We ran HSE06 on Hf3ZrPd2 [P4mm] and found that its mean density of states in a window of roughly ±0.2 eV centred on EF is 0.502 states/eV per atom. We ran PBEsol on Mn2OsSi [Pmmm] (remark: doubtful) and found that its mean density of states in a window of roughly ±0.2 eV centred on EF is 0.574 states/eV per atom, its avg. Fermi velocity vF is 2.515 10⁵ m/s, its spin polarization P close to the Fermi level is 79.88 % and its max. atomic spin moment ms is 2.661 Bohr magnetons. When L12 AuPd3 [Pm-3m] is calculated with PBEsol, the mean density of states in a window of roughly ±0.2 eV centred on EF is 1.355 states/eV per atom and the avg. Fermi velocity vF is 2.840 10⁵ m/s. When Li2CdIn [F-43m] (at the lattice parameters of Li2IrIn) is calculated with rSCAN, the mean density of states in a window of roughly ±0.2 eV centred on EF is 0.206 states/eV per atom and the avg. Fermi velocity vF is 12.53 10⁵ m/s. We ran PBEsol on AuCu [Pm-3m] and found that its mean density of states in a window of roughly ±0.2 eV centred on EF is 0.300 states/eV per atom, its elastic stiffness constant C11 is 165.3 GPa, its elastic stiffness constant C12 is 172.1 GPa and its elastic stiffness constant C44 is 86.05 GPa. We ran AM05 on In4Sn [C2/m] ((001) biaxial strain, ε = +1.5%) and found that its mean density of states in a window of roughly ±0.2 eV centred on EF is 0.451 states/eV per atom and its direction-averaged in-plane stress σip (positive for tension) is 1.267 GPa. When Ga2AsSb [P4/nmm] is calculated with r2SCAN (remark: doubtful), the mean density of states in a window of roughly ±0.2 eV centred on EF is 0.289 states/eV per atom. We ran r2SCAN on Mg2NbPd3 [P4/mmm] (+2% biaxial (100) strain at constant perpendicular cell length) and found that its mean density of states in a window of roughly ±0.2 eV centred on EF is 0.415 states/eV per atom and its direction-averaged in-plane stress σip (positive for tension) is 5.403 GPa. When TaMo6 [R-3m] is calculated with GAM, the mean density of states in a window of roughly ±0.2 eV centred on EF is 0.496 states/eV per atom. We ran HSE06 on NiGe [P4/nmm] (-4.5% biaxial (110) strain at constant perpendicular cell length) and found that its mean density of states in a window of roughly ±0.2 eV centred on EF is 0.215 states/eV per atom, its avg. Fermi velocity vF is 8.069 10⁵ m/s, its E_strained − E_unstrained is 80.87 meV per atom and its direction-averaged in-plane stress σip (positive for tension) is -25.68 GPa. We ran r2SCAN on Au3PS4 [P-43m] and found that its mean density of states in a window of roughly ±0.2 eV centred on EF is 0.090 states/eV per atom. We ran PBEsol on VNbSiGe [Pmm2] and found that its mean density of states in a window of roughly ±0.2 eV centred on EF is 0.548 states/eV per atom, its avg. Fermi velocity vF is 4.269 10⁵ m/s, its Hill-averaged shear modulus GH is 57.73 GPa, its VRH Young's modulus is 155.8 GPa, its Drude ħω_p (rms average over x, y and z) is 4.689 eV and its directionally averaged resistivity–mean free path product is 11.80 10⁻¹⁶ Ω m².